DFT results

compound, space group, functional, specific surface energy [J/m²]
TiGe₂(041) surface, "Cmcm, No. 63", GGA-PBEsol, 1.29
Cs₂CuAu₂(001) surface, "Cmce, No. 64", r2SCAN+rVV10, 0.37